First-principles data

BeMnO<sub>2</sub> (I-42d); HSE06 (remark: not the ground state); calculated band gap: 2.90 eV
Zr2Al3Ni (R-3m); PBEsol+DMFT; calculated band gap: 0.00 eV
YTiPd<sub>6</sub> (Pmm2), with the lattice vectors of YTiAu<sub>6</sub>; r²SCAN+SOC; density of states within about 0.2 eV of the Fermi level: 0.526 states/eV per atom
BaRuN<sub>3</sub> (Pmc2<sub>1</sub>); r2SCAN; density of states within about 0.2 eV of the Fermi level: 0.220 states/eV per atom
Fe<sub>5</sub>Co<sub>2</sub>Ni (Cmm2), -1% uniaxial strain parallel to [100]; EAM (force field); volume: 11.5 Å³/atom
WPtGe (Pnma); PBEsol; bulk modulus: 248 GPa
SrCaAg<sub>2</sub>O<sub>4</sub> (C2/c); PBEsol; volume: 14.1 Å³/atom
WSnS2Se2 (R3m), at 3 GPa; r²SCAN+D3(BJ); change in volume: -6.250 %
ZrP<sub>2</sub>O<sub>6</sub>H<sub>2</sub> (P-3m1), ε<sub>biax</sub> = -1.6% in the (0001) plane; HSE06+D3; calculated smallest direct gap: 6.372 eV; energy relative to the unstrained cell: 4.554 meV/atom; mean in-plane stress, positive in tension: -3.349 GPa
CsLiHgTe2 (I-4m2); LDA; mean electron effective mass: 0.10 m_e
PbCd2ZnSe4 (P1); PET-OMAD-S+D3(BJ) (machine-learned potential); formation energy: -0.43 eV/atom
Cu7PtIn (Imm2); MACE-MPA-0 (machine-learned potential); bulk modulus: 128 GPa